[r²SCAN+rVV10] GeAsSe [C2/m]: centre of gravity of the occupied As 4p states with respect to the top of the valence band = -3.18 eV, 4p orbital population per Se atom (occupied states) = 4.4, centre of gravity of the occupied Se 4p states with respect to the top of the valence band = -2.83 eV
[DFT (r2SCAN)] VNiIr2 [P4/mmm]: plasma frequency ωp = 4.89 eV, root-mean-square Fermi velocity = 3.65 ×10⁵ m/s, λ × ρ0 = 8.58 ×10⁻¹⁶ Ω m², minimum plasma frequency = 4.65 eV, ħω_p (max) = 5.01 eV, ρλ product along the best axis = 8.34 ×10⁻¹⁶ Ω m²
[DFT (r2SCAN)] Sc12C5N [C2/m] (remark: metallic, and in good metals electrons carry most of the heat): Pugh's ductility index (B/G) = 2.20, speed of longitudinal sound waves = 6.58 km/s, transverse elastic wave velocity vt = 3.50 km/s, average elastic wave velocity vm = 3.91 km/s, characteristic Debye temperature Θ = 448 K, κL,min = 1.1 W/(m K)
[DFT (r2SCAN)] ZrNiZn [P-62m]: unscreened Drude plasma frequency ħω_p = 3.75 eV, minimum principal-axis bare plasma energy ħω_p,min = 3.18 eV, lowest plasmon frequency = 15.04 eV, solar absorptivity of the opaque material = 41 %, daylight transmission at 10 nm thickness = 16 %, energy width ΔE of the hyperbolic window = 0.00 eV